DFT results

compound & space group & system & method & remark & result \\
\hline
Hf-Nb-Pd-Al compound HfNb$_5$Pd$_4$Al$_6$ & No. 38 & - & mBEEF & doubtful: it includes the strain energy of another functional's geometry & formation energy -0.38 eV/atom \\
La-Rh-Zn compound La$_6$RhZn$_2$ & No. 189 & neutral O$_{\mathrm{i}}$, 27-atom cell & vdW-DF2 & - & electronic density of states near the Fermi level (within about 0.4 eV) 1.188 states/eV per atom \\
ordered InP$_{0.6}$Sb$_{0.4}$ & No. 5 & - & PET-OMAD-S (machine-learned potential) & without LO-TO splitting & highest optical phonon frequency at Γ 316 cm⁻¹ \\
Ca-Mg-Sn compound CaMg$_5$Sn$_6$ & - & (010)-oriented slab, about 14 Å thick ({110} on the underlying tetragonal axes) & PBEsol & - & work function 3.81 eV \\
magnesium aluminum boride (MgAlB$_4$) & No. 191 & Ag$_{\mathrm{Mg}}$, 1 in 4 & r²SCAN+D3(BJ) & - & electronic density of states near the Fermi level (within about 0.4 eV) 0.128 states/eV per atom \\
cesium gold selenide (CsAuSe$_3$) & No. 15 & (001) surface, 14.1 Å film & r2SCAN & - & calculated band gap 1.75 eV \\
strontium tin selenide (SrSn$_4$Se$_5$) & No. 12 & As$_{\mathrm{Se}}$ (site 2 of 3), 1 in 15 & HSE06 & doubtful: the cells may differ in a second way, such as a distortion that only some of them made, so their differences needn't come from the stated change & calculated width of the largest electronic gap close to E$_F$ 0.449 eV \\
yttrium copper selenide (YCuSe$_2$) & No. 156 & (11$\bar{2}$0) surface, 6.1 Å film & HSE06 & - & VBM depth below vacuum 5.24 eV \\
CaPt$_2$GeSi & No. 129 & (100) surface, 6.4 Å film & PBEsol & - & specific surface energy 1.10 J m⁻² \\
copper titanium oxide (Cu$_2$Ti$_3$O$_8$) & No. 12 & neutral V$_{\mathrm{Ti}}$ (site 2 of 2), 26-atom cell, from the pure elements & r2SCAN & not the ground state & energy of formation 13.60 eV \\
Zr-Ta-W compound ZrTa$_3$W$_8$ & No. 156 & - & r2SCAN & - & volume per atom 17.6 Å³/atom \\
Sn$_4$Ge$_4$Se$_7$S$_5$ & No. 1 & - & r²SCAN+rVV10 & - & conduction-band effective mass 0.99 m0 \\
Ba-Fe-Al compound BaFeAl$_3$ & No. 221 & - & r²SCAN+rVV10 & - & electronic density of states near the Fermi level (within about 0.4 eV) 0.363 states/eV per atom \\
HfZrSSe$_3$ & No. 10 & neutral Hf$_{\mathrm{i}}$, 24-atom cell, from the pure elements & LDA & doubtful: it includes the strain energy of another functional's geometry & energy of formation -2.18 eV \\
ReOCl$_4$ & No. 79 & neutral V$_{\mathrm{Cl}}$, 30-atom cell & BEEF-vdW & - & total spin moment m$_s$ of the cell 6 μ_B; largest local spin magnetic moment μ$_{spin}$ 1.218 μ_B \\
Sn$_2$PtS$_2$Se$_4$ & No. 156 & As$_{\mathrm{S}}$ (next to 3 Pt), 1 in 8 & vdW-DF2 & - & substitution energy 0.42 eV \\